r2SCAN ΔSCF on r2SCAN+rVV10 geometries predicts that an N atom (bonded to 2 C and Hf, and to Cu of the surface; one of 2 alike) of intact adsorbed Hf(NEtMe)4 on bare Cu(111) (coverage 0.67 per nm²) (remark: its lab check passed, but had no case like this) has a N 1s binding energy (referenced to the Fermi level, calibrated to one measured line) of 398.12 eV.
r2SCAN ΔSCF on r2SCAN+rVV10 geometries gives a surface N atom (bonded to 3 H and Ga; donating an H bond to N, donating an H bond to O; 0.1 Å above the adsorbate-free surface's top heavy atom) beside reacted acetylacetone (enol) (split into C5H7O2 (with no bond to the surface) and H (on N)) on GaN(10-10) surface with every topmost Ga capped by one NH2 and every topmost N by one H (coverage 1.01 per nm²) (remark: its lab check passed, but had no case like this; other products may be lower) a N 1s BE (vs. E_vac of the adsorbate-free surface, one-point calibration to experiment) of 404.09 eV, a ΔBE(N 1s) vs. the substrate peak of 3.02 eV, a N 1s initial-state shift vs. the substrate line of 1.34 eV and a final-state contribution to the N 1s core-level shift relative to the substrate peak of 1.68 eV.
r2SCAN ΔSCF on r2SCAN+rVV10 geometries gives an N atom (bonded to 2 C and Zr) of intact adsorbed ZrCp(NMe2)3 on bare NiSi (010) substrate (Pnma axes, b < a, c) (coverage 0.44 per nm²) (remark: its lab check passed, but had no case like this; the thin slab distorts; the surface is metastable, as it has a lower form; partly dissociated, with a bond stretched by over 18%) a N 1s binding energy (referenced to the Fermi level, calibrated to one measured line) of 398.02 eV.
HSE06 ΔSCF on r2SCAN+rVV10 geometries gives a surface N atom (bonded to H and 2 Si, and to Ga of the adsorbate; 0.8 Å below the adsorbate-free surface's top heavy atom) beside intact adsorbed GaMe3 on a-Si3N4 whose surface holds 4.3 F and 4.3 NH per nm² (coverage 0.86 per nm²) (remark: its lab check passed, but had no case like this; one small patch, and a learned potential made the glass; the surface is metastable, as it has a lower form) a N 1s BE (vs. E_vac of the adsorbate-free surface, one-point calibration to experiment) of 403.30 eV and a ΔBE(N 1s) vs. the substrate peak of 0.39 eV.